Computed values

| formula | symmetry | functional | heat of formation [eV per atom] |
|---|---|---|---|
| CuPt-ordered InAs₀.₅Sb₀.₅ | - | PET-OMAD-S (machine-learned potential) | -0.1 |
| Ti₄SiCN₂ | No. 25 | HSE06 | -0.8 |
| TaNi5 | Cmmm | r²SCAN | -0.2 |
| CSi₅ | No. 44 | PET-OMAD-S (machine-learned potential) | 0.1 |
| AlInBP₃ | No. 156 | MACE-MPA-0 (machine-learned potential) | -0.1 |
| Ga3PBi2 | P3m1 | GAM | 0.0 |
| Al₄GaInP₂As₄ | No. 8 | r²SCAN | -0.6 |
| TiTaCN | No. 44 | r²SCAN | -0.8 |